Computed values

With HSE06, we obtain for a (010)-oriented surface of TaCo (No. 63) (4.1 Å thick film) a theoretical band gap of 0.00 eV.
Calculations on IrNi2 (No. 139) with rev-vdW-DF2 yield a theoretical band gap of 0.00 eV.
Calculations on an atomically thin sheet of ZrW2O8 (No. 164) (2-layer slab) with rVV10 yield a theoretical band gap of 3.47 eV. In experiments on bulk ZrW2O8 (P213), the band gap is 4.0 eV (powder).
Calculations on the (100) surface of AcOBr (P4/nmm) (6.4 Å film) with HSE06 yield a theoretical band gap of 4.31 eV.
With HSE06, we obtain for a (100)-oriented surface of RuZn3 (No. 139) (3.7 Å thick film) a theoretical band gap of 0.00 eV.
With N12-SX, we obtain for NiSe6F2 (No. 12) a theoretical band gap of 1.94 eV.
Calculations on a (001)-oriented surface of Ti3MoC3 (No. 63) (6.4 Å thick film) with r2SCAN yield a theoretical band gap of 0.00 eV.
Calculations on a (100)-oriented surface of RbLi2F3 (No. 71) (9.6 Å thick film) with LDA yield a theoretical band gap of 5.84 eV.
With r2SCAN, we obtain for Ti2TaRh3 (No. 123) a theoretical band gap of 0.00 eV.
With LDA, we obtain for Na4SnSe4 (No. 114) a theoretical band gap of 1.32 eV. As measured, Na4SnSe4 (tetragonal) has a band gap of 2.17 eV (single crystal).
With HSE06+D3, we obtain for an atomically thin sheet of ordered MoSSe0.5Te0.5 (No. 8) (2-layer slab) a theoretical band gap of 1.34 eV.
With HSE06@PBE, we obtain for Cd2Zn2S3Te (P3m1) a theoretical band gap of 1.14 eV.
With HSE12, we obtain for a (11-20)-oriented surface of ZnHfN2 (No. 156) (8.1 Å thick film) a theoretical band gap of 3.36 eV.
Calculations on a (100)-oriented surface of CsLiCdTe2 (No. 119) (11.5 Å thick film) with N12-SX yield a theoretical band gap of 2.21 eV.
With PBEsol, we obtain for a (110)-oriented surface of ScZrAl (No. 107) (11.1 Å thick film) a theoretical band gap of 0.00 eV.
With HISS, we obtain for RuNi3Cu2 (P3m1) a theoretical band gap of 0.00 eV.